Formula	Symmetry	Theory	Energy of formation [eV/atom]
MgSn$_{2}$P$_{2}$	#166	rev-vdW-DF2	-0.24
K$_{2}$P$_{4}$O$_{11}$	#1	r2SCAN meta-GGA	-2.29
TlAuSe2	P4/mbm	r²SCAN+rVV10	-0.25
SrPt2GeSi	I4mm	r2SCAN meta-GGA	-0.86
LaMn$_{2}$Al$_{2}$B	#123	DFT (PBE)	-0.33
Mn$_{4}$FeRh	#123	r2SCAN meta-GGA	-0.17
KBaBiCl$_{6}$	#163	r²SCAN+rVV10	-2.02
Li$_{5}$Mn$_{3}$F$_{12}$	#1	r²SCAN+U	-3.02
YHfPt$_{2}$	#59	r2SCAN meta-GGA	-1.24
ScMnNi$_{2}$	#225	r2SCAN meta-GGA	-0.36
Ti$_{2}$Ni$_{5}$Pt	#15	r2SCAN meta-GGA	-0.55
Ba$_{2}$MgF$_{6}$	#225	HSE06 hybrid DFT	-3.84
Lu2MgB4O10	P21/c	r2SCAN meta-GGA	-3.11
Cs$_{6}$PdPt$_{2}$	#189	DFT (PBE)	0.01
Li$_{2}$RuCdSn	#160	r²SCAN+rVV10	-0.15
Sc4Pd3Sb4	P-43m	DFT (PBE)	-0.97